Calculated properties

compound; symmetry; system; functional; distance from the Sc atom to its nearest neighbour, Se (charge 0) [Å]; displacement of the Sc atom from the lattice site (charge 0) [Å]; distance from the Sc atom to its nearest neighbour, Se (charge -2) [Å]; displacement of the Sc atom from the lattice site (charge -2) [Å]; distance from the Sc atom to its nearest neighbour, Se (charge -3) [Å]; displacement of the Sc atom from the lattice site (charge -3) [Å]
2H-WSe2; P63/mmc; Sc on W's site; hybrid DFT (HSE06); 2.59; 0.02; 2.59; 0.01; 2.58; 0.01